Simulation summary

[r2SCAN] Sr₂Ir₄GeSb₃ (P4̄m2, no. 115): imaginary part of the interband dielectric function at 0.5 eV = 47, imaginary part of the interband dielectric function at 0.75 eV = 53, imaginary part of the interband dielectric function at 1 eV = 36, imaginary part of the interband dielectric function at 1.25 eV = 32, imaginary part of the interband dielectric function at 1.5 eV = 19, imaginary part of the interband dielectric function at 2 eV = 11
[r²SCAN+rVV10] AuTe₂F (Cm, no. 8): imaginary part of the interband dielectric function at 0.5 eV = 0.04, imaginary part of the interband dielectric function at 0.75 eV = 1.7, imaginary part of the interband dielectric function at 1 eV = 10, imaginary part of the interband dielectric function at 1.25 eV = 17, imaginary part of the interband dielectric function at 1.5 eV = 14, imaginary part of the interband dielectric function at 2 eV = 14
[r2SCAN] calcium magnesium tantalum nitride Ca₄MgTa₃N₈ (R3̄m, no. 166): imaginary part of the interband dielectric function at 3 eV = 5.8, imaginary part of the interband dielectric function at 5 eV = 3.7
[r2SCAN] Y₄PdAg intermetallic (F4̄3m, no. 216): imaginary part of the interband dielectric function at 3 eV = 7.4, imaginary part of the interband dielectric function at 5 eV = 6.1
[r2SCAN] ordered W₀.₂₅Mo₀.₇₅ (Pm3̄n, no. 223): imaginary part of the interband dielectric function at 0.5 eV = 127, imaginary part of the interband dielectric function at 0.75 eV = 89, imaginary part of the interband dielectric function at 1 eV = 71, imaginary part of the interband dielectric function at 1.25 eV = 63, imaginary part of the interband dielectric function at 1.5 eV = 55, imaginary part of the interband dielectric function at 2 eV = 36
[r2SCAN] ScZr₂Co intermetallic (Pnma, no. 62): imaginary part of the interband dielectric function at 3 eV = 15, imaginary part of the interband dielectric function at 5 eV = 7.5
[r2SCAN] Sc₃Pt₄Zn₄ intermetallic (Immm, no. 71): imaginary part of the interband dielectric function at 0.5 eV = 84, imaginary part of the interband dielectric function at 0.75 eV = 67, imaginary part of the interband dielectric function at 1 eV = 46, imaginary part of the interband dielectric function at 1.25 eV = 42, imaginary part of the interband dielectric function at 1.5 eV = 27, imaginary part of the interband dielectric function at 2 eV = 19
[r2SCAN] yttrium zinc silicide Y₂ZnSi₃ (Imm2, no. 44): imaginary part of the interband dielectric function at 0.5 eV = 57, imaginary part of the interband dielectric function at 0.75 eV = 43, imaginary part of the interband dielectric function at 1 eV = 36, imaginary part of the interband dielectric function at 1.25 eV = 36, imaginary part of the interband dielectric function at 1.5 eV = 29, imaginary part of the interband dielectric function at 2 eV = 19